DFT results

Q: What does DFT (PBEsol) give for AuAlS2 [P42/m] (remark: without LO-TO splitting)?
A: The highest-frequency Γ mode without LO–TO splitting is 495 cm^-1.

Task: estimate the DFT (PBEsol) result for VNbTi2O8 [Imm2] (remark: without LO-TO splitting).
Answer: highest-frequency Γ mode without LO–TO splitting 723 cm^-1

Task: estimate the MACE-MPA-0 (machine-learned potential) result for AuNiY [P21/c] (remark: without LO-TO splitting).
Answer: highest-frequency Γ mode without LO–TO splitting 218 cm^-1

Task: estimate the PET-OMat-S (machine-learned potential) result for GaFe5Ti4 [P4/mmm] (remark: without LO-TO splitting).
Answer: highest-frequency Γ mode without LO–TO splitting 372 cm^-1